Simulation summary

## Ti6OsSi (space group Pm-3)
r2SCAN results
ΔHf: -0.40 eV per atom

## TlNO2 (space group Amm2)
r2SCAN results
ΔHf: -0.42 eV per atom
experiment: TlNO2 (cubic, Pm-3m): formation enthalpy -142 kJ/mol (298 K)

## Ti2Cl (space group R-3m)
r2SCAN+rVV10 results
calculated density: 4.00 g/cm3
formation energy with respect to competing phases: 67 meV atom⁻¹
cohesive energy per atom: 4.60 eV per atom
electronic DOS g(EF): 0.53 per eV per atom

## Ra2SiO4 (space group P-3m1)
HSE06 results
calculated direct gap Eg^dir: 4.76 eV

## Zr4Ta2C5 (space group C2/m)
r2SCAN results
calculated E_gap: 0.00 eV

## CeOF2 (space group P21/c), NSP calculation
r2SCAN results
average volume per atom: 12.8 Å3/atom

## Rb2CuTaS4 (space group Fddd)
r2SCAN results
K0: 20 GPa

## LiBC (space group F-43m)
HSE06 results
magnetic moment per atom: 0.00 Bohr magnetons per atom

## CeNiIrH2 (space group P63/mmc)
r2SCAN results
ΔHf: -0.53 eV per atom

## CrTaO4 (space group I41md)
r2SCAN+U results
degree of spin polarisation of a current flowing in the best direction: 0.0 %
maximum altermagnetic spin splitting: 0.00 eV
average altermagnetic spin splitting: 0.000 eV
energy gain of the most stable altermagnetic configuration over the lowest non-altermagnetic one: -9.4 meV per magnetic atom

## hexagonal La2O2S (space group P-3m1)
PBE0 results
electronic band gap at the PBE0 level: 4.84 eV

## MoH2 (space group P63mc)
r2SCAN results
calculated density: 7.83 g/cm3
formation energy with respect to competing phases: 65 meV atom⁻¹
cohesive energy per atom: 3.37 eV per atom
electronic DOS g(EF): 0.27 per eV per atom

## CaS·2H2O (space group P4mm), compare: mixture
RPBE results
volume V from the Hammer–Hansen–Nørskov functional (RPBE): 11.20 Å3/atom
RPBE enthalpy of formation ΔHf at 0 K: -1.107 eV per atom

## ScAl (space group Cmcm)
r2SCAN results
elastic shear modulus: 54 GPa
Young's modulus E: 131 GPa

## β-InSe
rev-vdW-DF2 results
average volume per atom: 30.0 Å3/atom

## MnF3 (space group Fm-3m)
r2SCAN+U results
calculated density: 3.26 g/cm3
formation energy with respect to competing phases: 20 meV atom⁻¹
experiment: MnF3 (triclinic, distorted rhombohedral, P-1): density 3.66 g/cm³ (powder, X-ray diffraction)

## Ruddlesden-Popper Ba2PbO4, gap: HSE06, wavelength: 589, thickness: 500
r2SCAN with independent particles and HSE06's gap, at 589 nm results
sub-direct-gap refractive index n(589 nm): 2.17
Δn at 589 nm (for hν < direct Eg): 0.102

## Na4BrCl3 (space group Pm-3m)
r2SCAN0 results
ΔHf: -2.05 eV per atom

## LiLa2FeO6 (space group R-3)
r2SCAN results
calculated density: 6.46 g/cm3
formation energy with respect to competing phases: -91 meV atom⁻¹
cohesive energy per atom: 5.89 eV per atom

## LiCuPO4 (space group I-4)
vdW-DF3-opt2 results
remark: the crystal is unstable
energy required to liberate one O2 molecule: 1.20 eV per molecule

## FeCrO3 (space group C2/m)
r2SCAN results
average volume per atom: 10.7 Å3/atom

## Tl2Hg2CdTe4 (space group Cc)
PBEsol results
average volume per atom: 31.4 Å3/atom

## AcAsTe (space group Pnma)
HSE06 results
calculated E_gap: 0.49 eV

## Rb2NbVCl6 (space group P-3m1)
r2SCAN+U+rVV10 results
calculated density: 3.42 g/cm3
formation energy with respect to competing phases: 74 meV atom⁻¹

## Ag2Nb4O11 (space group Cm)
r2SCAN results
calculated density: 5.65 g/cm3
formation energy with respect to competing phases: 19 meV atom⁻¹
cohesive energy per atom: 6.09 eV per atom

## CaZn (space group Pnma)
r2SCAN+rVV10 results
calculated density: 3.37 g/cm3
formation energy with respect to competing phases: -3 meV atom⁻¹
cohesive energy per atom: 2.19 eV per atom
electronic DOS g(EF): 0.65 per eV per atom
experiment: CaZn (CrB type, Cmcm): density 3.23 g/cm³ (X-ray density, X-ray diffraction)

## Ca5CdPb3 (space group P63/mcm)
r2SCAN results
ΔHf: -0.61 eV per atom

## Cs3Mn2Cl9 (space group Cm)
r2SCAN+U+rVV10 results
calculated E_gap: 0.43 eV

## CsCrO2 (space group I-42d)
the learned potential PET-OMATPES, at its own relaxed structure and not DFT's results
relaxed volume (MLIP only): 18.33 Å3/atom
formation energy (MLIP relaxation, no DFT): -1.944 eV per atom
MLIP E_hull (MLIP-relaxed structure): 96 meV atom⁻¹

## Mn2HfSb (space group I4/mmm)
r2SCAN results
calculated density: 9.18 g/cm3
formation energy with respect to competing phases: 167 meV atom⁻¹
cohesive energy per atom: 3.99 eV per atom
electronic DOS g(EF): 0.65 per eV per atom

## Rb3FeO2 (space group P42/mnm), element: Fe
PBEsol+U+V (U and V by linear response) results
PBEsol+U+V max. site moment: 2.70 μ_B

## Ca2SiO4 (space group P-3m1)
DD-r2SCANH results
offset of the lowest direct gap above the band gap computed with DD-r²SCANH: 0.00 eV